strained cells' stresses (r2SCAN) predicts that HgAs2 in P-3m1 has a longitudinal elastic constant supplied to AMSET of 35 GPa.

DFT (PBEsol) predicts that ZrN in P63/mmc (wavelength: 800, thickness: 10) has a minimum plasma energy over polarizations of 3.59 eV, a ratio of the second-largest to the largest principal plasma energy of 0.48, a 800 nm reflectivity of 53 %, a plasmonic quality factor −ε_1/ε_2 at 800 nm of 0.00, a CIELAB lightness of 65 and a CIELAB red–green component of 2.